DFT results

When gaseous CdF (name: cadmium monofluoride) is calculated with ωB97X-D3(BJ), the Cd Hirshfeld charge is 0.44 e, the F Hirshfeld charge is -0.44 e, the integrated spin density on the Cd atom (Hirshfeld partitioning) is 0.88 and the integrated spin density on the F atom (Hirshfeld partitioning) is 0.12.
When Y on the In site in indium gallium zinc oxide (ZnInGaO4) in R3m, no. 160 (ordered model, charge q = 0, n_def = 1×10²⁰ cm⁻³) is calculated with r2SCAN + T-matrix and Boltzmann transport (remark: this method missed its lab check; the real, disordered material conducts heat much less well), the mean phonon-defect scattering rate τ⁻¹ at a frequency of 0.5 THz is 0.0024 ns⁻¹, the mean phonon-defect scattering rate τ⁻¹ at a frequency of 1 THz is 0.037 ns⁻¹, the mean phonon-defect scattering rate τ⁻¹ at a frequency of 1.5 THz is 0.18 ns⁻¹, the mean phonon-defect scattering rate τ⁻¹ at a frequency of 2 THz is 0.56 ns⁻¹, the mean phonon-defect scattering rate τ⁻¹ at a frequency of 3 THz is 13 ns⁻¹ and the mean phonon-defect scattering rate τ⁻¹ at a frequency of 4 THz is 5.8 ns⁻¹.
We ran LDA on polar orthorhombic (Pca21) HfO2 with La on 3.12% of the cation sites and F on 1.56% of the anion sites (stress-free, one quasi-random Hf31LaO63F cell, uniform polarization reversal with the polar and spacer layers swapping roles) (remark: not checked against measurements) and found that its activation barrier for ferroelectric switching is 130.6 meV per formula unit, its ΔE(reversed − initial), same dopant site occupancy is 14.9 meV per formula unit and its ½ΔP on switching, c-axis component is 54.9 μC cm⁻².
We ran r2SCAN on La on Si's site in Si2ON2 in Cmc21 and found that its minimum La–O interatomic distance in charge state -3 is 2.18 Å and its La dopant offset from the lattice site at q = -3 is 0.89 Å.
When the surface reaction CH2C* → CHC* + H* on the Si-terminated MnP-type RhSi(011) surface (axes b < a < c) is calculated with rev-vdW-DF2 (remark: not checked against measurements), the energy of reaction with all species adsorbed separately is 0.24 eV.
When Os on Zr's site in monoclinic ZrO2 in P21/c (net spin 2 μB at charge +2 and 3 μB at charge +1) is calculated with HSE06, the (2+/+) double donor level above the valence band is 1.37 eV and the (2+/+) double donor level below the conduction band is 3.92 eV.
When the F-43m SiGe host with bismuth incorporated at 1.56% of the silicon lattice positions (3.7×10²⁰ cm⁻³) (ordered alloy, periodic dopants in charge state q = 0, undoped lattice parameters from r2SCAN, w/o SOC) is calculated with r2SCAN (remark: the same calculation in HSE06 missed its lab check), the optical mass m_opt of the unperturbed host bands filled to the same electron concentration is 0.333 m₀ and the rigid-band unscreened plasma energy of the pristine host at equal electron density is 1.23 eV.
We ran r2SCAN+rVV10 on a shorted capacitor of tetragonal (P4mm) PbTiO3 (001) between SrO-ended SrRuO3(001) electrodes (17 cation planes thick, ending in TiO2, cubic perovskite SrRuO3 strained to fit the film, abrupt single-domain model, with Zr in place of all the outermost cations at its top interface, polarized away from the top interface, planes counted from the interface that the polarization points away from) (remark: not checked against measurements) and found that its N(EF) in cation plane 13 is 0.062 per eV per cation, its N(EF) in cation plane 14 is 0.0024 per eV per cation, its N(EF) in cation plane 15 is 0.32 per eV per cation, its N(EF) in cation plane 16 is 0.0040 per eV per cation and its N(EF) in cation plane 17 is 0.23 per eV per cation.